PBEsol gives MgNiAg₄Si₂S₈ in Amm2, #38 a D(E) averaged from about 0.4 eV below to about 0.4 eV above EF of 0.377 states/eV per atom, a spin polarization near the Fermi level of -12.07 % and a maximum site-projected spin moment of 0.830 μ_B.
SCAN+rVV10 predicts that Ta2W3Al2 in R-3m has a formation enthalpy of -0.02 eV atom⁻¹.